We ran ωB97M-V//r²SCAN+rVV10 on the reaction AsH3(g) → AsH2* + H* (dissociative adsorption) at neighbouring atoms of two dimers in one row (bare Si and bare Si) on 2×1-reconstructed Si(001), otherwise H-terminated (cell cross-section 2.36 nm² parallel to the surface) (remark: not checked against measurements) and found that its E_ads of the unreacted molecule (negative = bound) is -0.96 eV and its overall reaction energy, from the separated reactants to the product is -3.07 eV.

We ran HSE06-D3(BJ)//r²SCAN+rVV10 on the etch step (*NH)(*O)2SiF + H(g) → (*O)2SiHF + *NH• (H• breaking the Si-N back bond, from the Si side; NH in place of one of the site's O neighbours) on OH-terminated α-cristobalite SiO2(101) (4.9 single silanols/nm²) (simulation cell with a 1.63 nm² cross-section parallel to the surface) (remark: not checked against measurements) and found that its adsorption energy E_ads prior to reaction, with negative values for exothermic adsorption is -0.04 eV.